Computed values

r2SCAN meta-GGA run on Hf2WAl3 (space group R-3m) finished: lattice constant a = 5.258 Å, c-axis lattice parameter = 13.10 Å, theoretical density = 9.875 g/cc, nearest-neighbor distance averaged over all atoms = 2.783 Å, average distance d_avg from Al to the 6 nearest atoms = 2.639 Å
r2SCAN meta-GGA run on Ga2AlB5N8 (space group R3m, no. 160), As_N defect (site 7 of 8), x_As = 12.5% finished: lattice constant a = 2.908 Å, c-axis lattice parameter = 57.39 Å, mean distance between the dopant and its 4 nearest neighbours = 1.949 Å, volumetric strain based on volume per atom = 12.63 %